First-principles data

- SiH2(NEt2)2 adsorbed on a free monolayer of MoS2, adsorbed as the whole molecule, 0.72 per square nanometre: r²SCAN+rVV10 sum of the net atomic Bader charges over the adsorbate 0.02 e, VL shift upon adsorption 0.11 eV
- MeOH adsorbed on hydroxylated monoclinic ZrO2(-111), with 4.5 bridging OH per nm², adsorbed as the whole molecule, 0.75 per square nanometre: r²SCAN+rVV10 (remark: a bond of the surface opens) sum of the net atomic Bader charges over the adsorbate -0.01 e, VL shift upon adsorption -0.17 eV
- atomic Al adsorbed on Ru(10-15): rev-vdW-DF2 Bader net charge Q_ads 1.12 e, work function shift on adsorption at 1 adsorbate per 1.35 nm² -0.05 eV, highest-frequency harmonic mode of the adsorbate 274 cm-1
- MeOH adsorbed on hydroxylated wurtzite ZnO(0001), with 5.6 bridging OH per nm², adsorbed as the whole molecule, 0.92 per square nanometre: r²SCAN+rVV10 (remark: the slab has an unscreened polarization field; a bond of the surface opens) sum of the net atomic Bader charges over the adsorbate -0.02 e, VL shift upon adsorption 0.44 eV
- TiCpCl3 adsorbed on Si-terminated C54-TiSi2(111) precovered with 7.3 CH3 per nm², supercell area of 1.36 nm²: rev-vdW-DF2 (remark: the surface itself rearranges; the layer rearranges into a lower form than its reference; may include a further rebuilding of the surface) Bader net charge Q_ads -0.22 e, ΔΦ_ads 0.13 eV, highest-frequency harmonic mode of the adsorbate 3167 cm-1
- atomic H adsorbed on AlN(10-10), with one OH on each top Al and one H on each top N, surface coverage 1.08 /nm²: r²SCAN+rVV10 (remark: the surface is metastable, as it has a lower form) sum of the net atomic Bader charges over the adsorbate 0.00 e, VL shift upon adsorption 0.01 eV, absolute net spin population of the adsorbate from Hirshfeld analysis 0.83 μ_B
- EtSH adsorbed on bare In0.5Ga0.5As(110), coverage 0.69 per nm², intact: r²SCAN+rVV10 (remark: the alloy is an ordered stand-in) sum of the net atomic Bader charges over the adsorbate 0.08 e, VL shift upon adsorption -0.50 eV
- CH3F adsorbed on the hydroxylated monoclinic HfO2 (-111) surface (2.3 terminal OH/nm² and 2.3 bridging OH/nm²), adsorbed as the whole molecule, 0.76 per square nanometre: r²SCAN+rVV10 sum of the net atomic Bader charges over the adsorbate 0.00 e, VL shift upon adsorption -0.36 eV
- BOC(CH3)(CHC(CH3)(O)) adsorbed on Co(0001): rev-vdW-DF2 (remark: some starts fell apart, so it may be short-lived) Bader net charge Q_ads -0.71 e, work function shift on adsorption at 1 adsorbate per 0.85 nm² -0.82 eV, highest-frequency harmonic mode of the adsorbate 3021 cm-1
- CH4 on the fluorinated β-Ga2O3(010) surface carrying 2.9 terminal and 8.7 bridging F atoms per nm², adsorbed as the whole molecule, 0.73 per square nanometre: r²SCAN+rVV10 (remark: the surface is metastable, as it has a lower form) sum of the net atomic Bader charges over the adsorbate 0.04 e, VL shift upon adsorption -0.21 eV
- SiCl2 on the bare copper (111) surface, adsorbed as the whole molecule, 1.14 per square nanometre: r²SCAN+rVV10 (remark: a lower site may have been missed; at best metastable, as a reacted form is lower in r2SCAN+rVV10) sum of the net atomic Bader charges over the adsorbate 0.06 e, change in work function on adsorption (ΔΦ) 0.18 eV
- Rh(PF3) adsorbed on RhSi(011) (MnP type, b < a < c setting) with Si termination: rev-vdW-DF2 Bader net charge Q_ads -0.49 e, work function shift on adsorption at 1 adsorbate per 1.58 nm² 0.18 eV, highest-frequency harmonic mode of the adsorbate 809 cm-1